Calculated properties

ZrTi3Pt4Pd8 (I4/mmm) by r2SCAN+SOC → energy relative to the composition-weighted average of ZrPtPd2 and TiPtPd2 in their P4/mmm forms 4.218 meV atom⁻¹